Simulation summary

| Compound | System | Functional | Remark | Result |
|---|---|---|---|---|
| amorphous SiO$_2$ with an areal OH density of 4.1 groups/nm² | reaction O-H* + O-SiH2(NEt2)* → (O)2SiH2* + HNEt2 (later ligand exchange; following O-H* + SiH2(NEt2)2 → O-SiH2(NEt2)* + HNEt2; the grafted Si is bonded to one O of the surface), cell cross-section 1.45 nm² parallel to the surface | r2SCAN+rVV10 | may be largely strain; one patch of a glass that a learned potential made | length of the newly formed Si-O bond in the product 1.64 angstrom |
| Si(111), with one H on each top Si atom | etch step (*Si)2SiF2 + H2O2(g) → (*Si)SiF2(OH) + *Si(OH) (H2O2 breaking the Si-Si back bond; once the site has reacted with 1 HF), 1.15 nm² cell | r2SCAN+rVV10 | - | length of the new Si-O bond in the product (shorter of two) 1.66 Å; length of the new Si-O bond in the product (longer of two) 1.71 Å |